{"compound": "AgBr6Cs2La", "space_group": "Fm-3m", "method": "DFT (PBEsol)", "bulk modulus K [GPa]": 25}
{"compound": "Al2GaN4Sc", "space_group": "P4mm", "system": "under an applied pressure of 2 GPa", "method": "M08-HX", "calculated lowest direct band-gap energy E_dir [eV]": 4.683}
{"compound": "Al2Ga3N4P", "space_group": "R3m", "system": "(10-10) plane strained biaxially by +1%, remaining dimensions unchanged", "method": "DFT (PBEsol)", "N(E) within ~0.2 eV of EF [states/eV per atom]": 0.064, "E_strain [meV/atom]": 2.935, "average in-plane stress (tensile positive) [GPa]": 3.701}
{"compound": "Ge3S3SeSn", "space_group": "R3m", "method": "PET-OMAD-S (machine-learned potential)", "VRH shear modulus G [GPa]": 25.38, "Young's modulus (Voigt–Reuss–Hill average) [GPa]": 64.11, "C11 [GPa]": 96.56, "C12 [GPa]": 25.13, "C13 [GPa]": 35.64, "C33 [GPa]": 44.79}
{"compound": "Al5Zn3", "space_group": "Cmmm", "method": "TM", "atomic volume [Å³ per atom]": 15}
{"compound": "NbRu3TaW", "space_group": "P4mm", "method": "MACE-MPA-0 (machine-learned potential)", "remark": "without LO-TO splitting", "maximum zone-center phonon frequency (no LO-TO splitting) [cm^-1]": 180}
{"compound": "AlB2-type B2Nb", "system": "(10-10)-plane biaxial strain: -0.8%", "method": "DFT (r2SCAN)", "remark": "without LO-TO splitting", "maximum zone-center phonon frequency (no LO-TO splitting) [cm^-1]": 821}
{"compound": "Ag2AuMg3Pd6", "space_group": "C2/m", "method": "SG4", "N(E) within ~0.4 eV of EF [states/eV per atom]": 0.432, "energy of mixing ΔE_mix (reference states: MgPd2Ag and MgPd2Au, both in space group P4/mmm) [meV/atom]": -1.154}